{"compound": "ScBi", "space_group": "P63/mmc, #194", "method": "mBEEF", "computed band gap [eV]": 0.00}
{"compound": "Ba2CPNIBr", "space_group": "Pm, #6", "system": "2 + 2 superlattice", "method": "HSE06 hybrid DFT", "computed band gap [eV]": 3.67}
{"compound": "Ta5VAu2", "space_group": "P-4m2, #115", "method": "r2SCAN meta-GGA", "computed band gap [eV]": 0.00}
{"compound": "SrCaMgH6", "space_group": "P-3m1", "system": "2 + 2 superlattice", "method": "LMBJ", "computed band gap [eV]": 3.84}
{"compound": "SrCaVO3", "space_group": "P2/m, #10", "system": "1 + 1 superlattice", "method": "HSE06 hybrid DFT", "remark": "not the ground state", "computed band gap [eV]": 1.79}
{"compound": "Zr2CuAsP", "space_group": "P3m1", "system": "4 + 4 superlattice", "method": "HSE06 hybrid DFT", "computed band gap [eV]": 0.00}
{"compound": "Na2GeO3", "space_group": "Cmc21, #36", "method": "DFT-LDA", "computed band gap [eV]": 3.00}
{"compound": "ReAuGa2", "space_group": "Pmma, #51", "method": "HISS", "computed band gap [eV]": 0.00}
{"compound": "ScSbIn2O6", "space_group": "R3, #146", "system": "2 + 2 superlattice", "method": "r2SCAN meta-GGA", "computed band gap [eV]": 1.72}
{"compound": "ordered Cd0.5Hg0.5Se", "space_group": "P4/mmm, #123", "system": "3 + 3 superlattice", "method": "TM", "computed band gap [eV]": 0.00}
{"compound": "Mn5Co", "space_group": "Cmmm, #65", "method": "PBEsol+DMFT", "computed band gap [eV]": 0.00}
{"compound": "TiO2", "space_group": "I41/amd", "measured": "TiO2 (phase not stated): band gap 3.2 eV (pure)", "method": "DFT (PBEsol)", "computed band gap [eV]": 3.28}
{"compound": "NbTaAl", "space_group": "P63/mmc", "method": "TASK", "computed band gap [eV]": 0.00}
{"compound": "AgPO2", "space_group": "Pm, #6", "method": "HSE06+D3", "computed band gap [eV]": 2.18}
{"compound": "Mn2Cu5Ni5", "space_group": "Pmm2, #25", "system": "1 + 1 superlattice", "method": "HISS", "remark": "not the ground state", "computed band gap [eV]": 0.00}
{"compound": "Ba3SrCa4Sn4", "space_group": "Pm", "method": "HSE06 hybrid DFT", "computed band gap [eV]": 0.65}
{"compound": "Sr2Ca2NiCo3", "space_group": "Pmm2, #25", "system": "1 + 1 superlattice", "method": "DFT-LDA", "computed band gap [eV]": 0.00}
{"compound": "IrCo4Ni", "space_group": "C2, #5", "method": "r2SCAN meta-GGA", "computed band gap [eV]": 0.00}
{"compound": "Rh6CoNi", "space_group": "Pmma, #51", "system": "2 + 2 superlattice", "method": "r2SCAN meta-GGA", "computed band gap [eV]": 0.00}
{"compound": "BaMg2Pt", "space_group": "Cmcm", "method": "LDA (VWN)", "computed band gap [eV]": 0.00}
{"compound": "Sc2C", "space_group": "P-3m1, #164", "method": "HSEsol", "computed band gap [eV]": 0.00}
{"compound": "PdPt2NiGe2", "space_group": "P3m1, #156", "method": "BEEF-vdW", "computed band gap [eV]": 0.00}
{"compound": "β-CuCNS", "space_group": "R3m", "measured": "optical gap 3.6 eV (β, p-type, absorption edge at 345 nm, diffuse reflectance)", "method": "RS-DDH", "computed band gap [eV]": 4.11}
{"compound": "BaSrCoGe", "space_group": "Pm, #6", "system": "1 + 1 superlattice", "method": "DFT (PBEsol)", "computed band gap [eV]": 0.00}